DFT results

| crystal | system | theory | remark | result |
|---|---|---|---|---|
| HCHO adsorbate on Ru(10-15) | - | rev-vdW-DF2 | - | minimum bond length from adsorbed-species carbon to surface ruthenium 2.12 angstrom; minimum bond length from adsorbed-species oxygen to surface ruthenium 1.93 angstrom; longest C-H bond length in the adsorbate 1.11 angstrom; d(C–O) in the adsorbate 1.38 angstrom |
| amorphous In2O3 | In atom (bonded to 6 O; 2.95 Å from the defect) at interstitial H (charge +1; as a hydroxyl; nearest metals In at 2.5 Å, In at 2.6 Å, In at 2.9 Å, In at 3.1 Å and In at 3.3 Å) | HSE06 on r2SCAN geometries | such values missed their lab check, which had only other elements; a learned potential made the glass; the structure isn't a minimum in HSE06 | ¹¹⁵In quadrupolar coupling constant C_Q -149 MHz |